Crystal; System; Theory; Remark; Initial-state ΔBE(Zn 1s) vs. the Zn mean in the defect-free film [eV]; Initial-state Zn 1s core-level binding energy shift relative to the same atom in the defect-free structure [eV]
InGaZnO4 in the amorphous state; "Zn atom (bonded to 4 O; 3.18 Å from the defect) at interstitial H (charge -1; as H on metal; nearest metals Zn at 1.7 Å, In at 1.8 Å, Zn at 2.8 Å, In at 2.8 Å and Ga at 2.9 Å)"; r2SCAN; "not checked against measurements; a learned potential made the glass; usually not the lowest form at this charge; without the cell's charged background, about 0.2 eV higher per unit of positive charge; with the core hole its sign may differ"; -0.51; -0.10